Task: estimate the r²SCAN result for a neutral missing oxygen atom in tetragonal LaMnO6Ti2 (space group #137).
Answer: change in net magnetic moment per vacancy 0.09 Bohr magnetons

Task: estimate the r²SCAN result for the (110) surface of Zr4CuAl7 (space group P2/m).
Answer: surface energy γ 2.0 J m-2

Q: What does r²SCAN give for monoclinic Ir3LaO6 (space group #12)?
A: The G-modulus is 70 GPa and the Young's modulus is 181 GPa.

Task: estimate the r²SCAN+rVV10 result for Hg3Zn3Se4S2 (space group P-4m2).
Answer: formation energy from the elements -0.5 eV atom⁻¹

Task: estimate the r²SCAN result for Y3Hf2Ge3 (space group P63/mcm).
Answer: net magnetic moment μ 0.0 Bohr magnetons per atom

Q: What does r²SCAN give for BaPtSi3 (space group I4mm)?
A: The surface energy for the energetically favored orientation and termination is 0.68 J m-2.

Q: What does r²SCAN give for triclinic AlF12Rb3Sc2 (space group #2)?
A: The formation energy from the elements is -3.8 eV atom⁻¹.

Task: estimate the r²SCAN+rVV10 result for trigonal AuIn2KS4 (space group #164) (elements: metals).
Answer: lowest E_f (antisite pair) 1.04 eV